DFT results

Formula; Symmetry; System; Functional; Remark; Result
HfPd2Te6; R-3; -; BEEF-vdW; -; density of states within about 0.4 eV of the Fermi level 0.589 states/eV per atom
trigonal SrHfV₂O₈; #164; -; r2SCAN+D3(BJ); -; "lowest optical phonon at the zone centre (negative if imaginary) -50.18 cm⁻¹; mean electronic relative permittivity 3.699; long-wavelength refractive index (mean over directions) 1.923; birefringence (extraordinary less ordinary index) -0.080"
orthorhombic In₃AlAs₃Sb; #25; -; sX-LDA; doubtful: the gap is so narrow that the bands may be crossed or inverted; calculated band gap 0.12 eV
rhombohedral EuIrCuZn; #160; -; DFT (PBEsol); -; "longitudinal speed of sound in a polycrystal 3.381 km/s; transverse speed of sound in a polycrystal 1.835 km/s; elastic Debye temperature 228.2 K"
K2BaMnBr6; P-3m1; -; HSE06 hybrid DFT; -; "density 3.028 g/cm³; mean distance to the nearest neighbour 2.883 Å; lattice constant a 7.791 Å; lattice constant c 7.823 Å; mean distance from K to its 9 nearest neighbours 3.757 Å"
Ba3Ca3SeS5; Cm; -; HSE06 hybrid DFT; -; formation energy -2.24 eV/atom
TaNb4N5; Amm2; -; OFR2; -; formation energy -1.41 eV/atom
trigonal HfSn₂O₆; #162; -; r2SCAN meta-GGA; -; formation energy -2.42 eV/atom
tetragonal FePt₂In; #123; -; DFT (PBEsol); "not the ground state; without LO-TO splitting"; highest zone-center phonon frequency 244 cm-1
tetragonal Ni₂PtPd; #123; -; SOGGA; -; volume 12.6 Å³/atom
rhombohedral Na₂PbGeCl₆; #146; -; MACE-MPA-0 (machine-learned potential); -; formation energy -1.43 eV/atom
cubic Na₈SeS₃; #221; -; DFT (PBEsol); -; "shear modulus (Hill average) 17.69 GPa; Young's modulus (Hill average) 44.08 GPa; highest zone-centre vibration of the computed cell 249.4 cm⁻¹; energy of mixing from Na2Se and Na2S in the Fm-3m structure 3.250 meV/atom; Poisson's ratio (Hill average) 0.246; longitudinal speed of sound in a polycrystal 4.984 km/s"
orthorhombic CdMg₂STe₂; #21; -; HSE06 hybrid DFT; -; lowest optical phonon at the zone centre (negative if imaginary) 28.04 cm⁻¹
rhombohedral Cs₃Ag₃As₂; #166; -; DFT-LDA; -; hole mass (harmonic mean over directions) 0.912 m_e
monoclinic MgBe₂Te₃; #9; -; r2SCAN meta-GGA; -; mean electron effective mass 0.36 m_e
monoclinic LiAgO₂; #15; -; SevenNet-l3i5 (machine-learned potential); -; formation energy -0.68 eV/atom
tetragonal LiYS₂; #141; biaxially strained by +1.6% in the (001) plane, cell otherwise fixed; DFT (PBEsol); -; "lowest optical phonon at the zone centre (negative if imaginary) 103.1 cm⁻¹; mean electronic relative permittivity 6.206; long-wavelength refractive index (mean over directions) 2.491; birefringence (extraordinary less ordinary index) -0.041"
monoclinic YScInGaN₄; #6; -; r2SCAN meta-GGA; -; "mean distance from Sc to its 4 nearest neighbours 2.116 Å; mean distance from Y to its 4 nearest neighbours 2.215 Å"
BaScPt2Zn; I-4m2; -; BEEF-vdW; -; density of states within about 0.2 eV of the Fermi level 0.589 states/eV per atom
orthorhombic InGa₃AsBi₃; #38; +0.5% isotropic strain within the (001) plane; MACE-MPA-0+D3(BJ) (machine-learned potential); -; "energy relative to the unstrained cell 0.219 meV/atom; mean in-plane stress, positive in tension 0.227 GPa"
Ta2VNi; P4/mmm; -; HSE06 hybrid DFT; -; "elastic constant C13 147.7 GPa; elastic constant C33 315.1 GPa; elastic constant C44 53.09 GPa; Poisson's ratio (Hill average) 0.371; longitudinal speed of sound in a polycrystal 4.741 km/s; transverse speed of sound in a polycrystal 2.148 km/s"
rhombohedral SrThCl₆; #148; [11-20]–[0001] shear strain: +1.5%; DFT (PBEsol); -; "energy relative to the unstrained cell 0.217 meV/atom; shear stress 0.144 GPa"
monoclinic Ga₂Al₂N₃P; #8; -; MACE-MPA-0 (machine-learned potential); -; elastic Debye temperature 548.8 K
orthorhombic Zn₂HgSTe₂; #44; using the Cd₂HgSTe₂ cell parameters; r2SCAN meta-GGA; -; calculated smallest direct gap 0.306 eV